Computed values

We ran RPBE//rev-vdW-DF2 on the reaction Ru(cod)(CO)3* → Ru(CO)3* + cod* on Ru(0001) precovered with 1.3 cod per nm² (1.59 nm² cell, cod: 1,5-cyclooctadiene) (remark: only an estimate, as no saddle converged) and found that its apparent activation barrier, referenced to the gas-phase reactant is 1.85 eV and its ΔETS relative to the clean surface (gas-phase reference for both) is 0.97 eV.
When the surface reaction (CH3)2NNH2_ads → CH3N(CH2)NH2_ads + H_ads on Mo(110) with 5.3 × 10¹⁴ cm⁻² of preadsorbed I (surface cell area 1.12 nm²) is calculated with rev-vdW-DF2 (remark: this method missed its lab check on clean surfaces' barriers; the barrier may be too high, as the path starts above the reactants' lowest state; any barrier to entering the layer is left out), the apparent activation barrier, referenced to the gas-phase reactant is -0.10 eV.
We ran optB88-vdW//rev-vdW-DF2 on HCOOH* → COOH* + H* on Ir(111) precovered with 2.9 PF3/nm² (surface cell area 1.03 nm²) (remark: the same calculation in rev-vdW-DF2 missed its lab check on clean surfaces' barriers; any barrier to entering the layer is left out) and found that its apparent activation barrier, referenced to the gas-phase reactant is -0.16 eV.
We ran RPBE//rev-vdW-DF2 on Ti(CH3)Cl3(ads) → TiCl3(ads) + CH3(ads) on Si-terminated TiSi2(111) (C54 phase) precovered with 17.6×10¹⁴ H atoms/cm² (surface cell area 1.36 nm²) (remark: the layer has a lower arrangement that the search missed; the barrier may be far too high, as the path may not begin at the reactant's lowest pose; the surface itself rearranges; the layer rearranges into a higher form than its reference, and a lower one may exist; the search may have missed a lower arrangement of the layer; may include a further rebuilding of the surface; only an estimate, as no saddle converged) and found that its apparent activation barrier, referenced to the gas-phase reactant is 1.85 eV and its ΔETS relative to the clean surface (gas-phase reference for both) is 1.34 eV.
We ran r2SCAN+rVV10//rev-vdW-DF2 on the reaction Rh(acac)(cod)* → Rh(cyclo[CH2CH2CHCHCH2CHCHCH])(acac)* + H* on Rh(111) precovered with 23.5 B per nm² (1.57 nm² cell, acac: acetylacetonate, cod: 1,5-cyclooctadiene) (remark: the same calculation in rev-vdW-DF2 missed its lab check on clean surfaces' barriers; the layer has a lower arrangement that the search missed; the surface itself rearranges; the search may have missed a lower arrangement of the layer; the slab's lower magnetic state isn't used) and found that its apparent activation barrier, referenced to the gas-phase reactant is -0.84 eV.